First-principles data

Q: What does rev-vdW-DF2 give for Si-terminated TaSi2(10-12) with Cl at the transition state for inward diffusion (1.0 Cl atoms per nm², between the lowest-energy surface and subsurface (depth ≤ 2.15 Å) sites) (remark: the saddle leads to a state with a displaced host atom)?
A: The wavenumber ν̃ of the lower of two localised Cl modes across the path in a static lattice is 152 cm^-1 and the frequency ν of the stiffer of the two Cl vibrations perpendicular to the diffusion path, host held fixed is 431 cm^-1.

Q: What does rev-vdW-DF2 give for the transition state for diffusion of Cl into the Si-terminated C49-TiSi2(021) surface (axes a < c < b, 1.2 Cl atoms/nm², between its most stable site on the surface and that up to 2.37 Å deep) (remark: the real surface would probably be partly covered by its own adatoms; the saddle leads to a state with a displaced host atom)?
A: The wavenumber ν̃ of the lower of two localised Cl modes across the path in a static lattice is 252 cm^-1 and the frequency ν of the stiffer of the two Cl vibrations perpendicular to the diffusion path, host held fixed is 367 cm^-1.

Task: estimate the DFT-r2SCAN result for one chlorine atom introduced into the amorphous Ta4N5 structure (one structural model, energetically preferred site, distances to Ta: 2.43, 2.57, 2.72, 3.11 Å) (remark: a most stable site has a host atom moved to another place, and a lower one may have been missed; a learned potential made the glass).
Answer: lowest of the three normal-mode frequencies of chlorine in a rigid host 175 cm^-1, vibrational wavenumber of Cl in the frozen host (intermediate of three modes) 244 cm^-1 and chlorine vibrational wavenumber in the fixed host (highest of three modes) 319 cm^-1

Task: estimate the DFT-r2SCAN result for an extra Cl atom in amorphous Ti42Si8N50 (in one cell, at the most stable site, with nearby atoms Ti 2.45, Ti 2.50, Ti 2.56, Ti 2.60, N 2.78, Si 2.81 Å away) (remark: a most stable site has a host atom moved to another place, and a lower one may have been missed; a learned potential made the glass).
Answer: lowest of the three normal-mode frequencies of chlorine in a rigid host 212 cm^-1, vibrational wavenumber of Cl in the frozen host (intermediate of three modes) 251 cm^-1 and chlorine vibrational wavenumber in the fixed host (highest of three modes) 302 cm^-1